First-principles data

Formula  Space group  Case  Theory  Remark  Calculated smallest direct gap [eV]
K2BeGeTe4  I-4  +2% (001) biaxial strain  LDA  -  1.271
Sn5S2Se2Te  R3m  +2.4% biaxial strain in the (10-10) plane, other dimensions held  r²SCAN  doubtful: the cells may differ in a second way, such as a distortion that only some of them made, so their differences needn't come from the stated change  0.393